Simulation summary

Compound & System & Method & Remark & Result \\
\hline
clean Mo(110) surface & reaction Ta(NMe2)5 → TaC8H23N4* + C2H6N* + H* (in which further bonds part too; Ta(NMe2)5 = pentakis(dimethylamido)tantalum), cell footprint 1.12 nm² & optB88-vdW//r2SCAN+rVV10 & r2SCAN+rVV10 missed its lab check on barriers; a lower path may exist; other bonds change too & transition-state energy (relative to the separated reactants) -1.65 eV \\
Co:HfO2 in the antipolar Pbca phase, 6.25 cation% Co, with compensating V_O on 3.12% of O sites & zero external stress, random alloy modelled by one Hf30Co2O62 SQS & HSE06 on r2SCAN+rVV10 geometries & not checked against measurements & highest filled level relative to the polar Pca21 phase's (aligned at the anions) -0.12 eV; lowest empty level relative to the polar Pca21 phase's (aligned at the anions) -0.07 eV \\
β-Ga2O3 & O self-interstitial (O_i), energetically preferred configuration in each charge state & DD-r2SCAN & not checked against measurements & relaxation volume (charge 0) 8.4 Å³; slope of the formation energy with tensile biaxial strain in the (001) plane (charge 0) -146 meV/%; slope of the formation energy with tensile strain under uniaxial stress along [100] (charge 0) 5 meV/% \\
densified glassy SiO2 & one CO2 molecule, at one cell's limiting aperture, a ring window of 8 Si and 8 O atoms, centered 2.11 Å from the closest atom of the undeformed glass, nearest contact C–O 2.43 Å & r2SCAN+rVV10 & the glass is a bond-switching model; a lower path may be missing & length of the hop over the barrier 4.6 Å; largest net move of an atom of the glass in the hop over the barrier 0.6 Å; barrier of that single hop from its shallower side (at coarser settings) 0.60 eV; barrier of that single hop from its deeper side (at coarser settings) 2.48 eV \\